1. HF-modified a-InGaZnO4 (7.7 HF per nm² added to the bare surface), recoil ejection of H2O from the surface, 1.765 eV of recoil energy imparted along the outward normal to the entire H2O moiety, attached via 1 O–Zn bond with its O lying 0.65 Å beneath the topmost atom, 1.16 nm² simulation cell, 0 K, single run: r2SCAN molecular dynamics (remark: may be off, as the trajectory didn't conserve energy well; a learned potential made the glass) force on the H2O group directed back towards the surface at 133.3 fs 0.07 eV/Å, force on the H2O group directed back towards the surface at 158.8 fs 0.03 eV/Å
2. bixbyite In2O3, Zn_In, C2 In site, charge state +3, 2 unpaired electrons, phonon scattering by free carriers neglected, 1e20 cm⁻³ defects: HSE06 (partly with r2SCAN force constants) + T-matrix and Boltzmann transport (remark: the same calculation in r2SCAN missed its lab check on dopants that give free carriers; the defect's scattering is probably a little low; leaves out scattering by the defect's spin or reorientation; rough, as an atom is too loosely held to be harmonic) loss of lattice thermal conductivity (LTC) at 300 K 33 %, defect-induced thermal resistivity at 300 K 38 m K/kW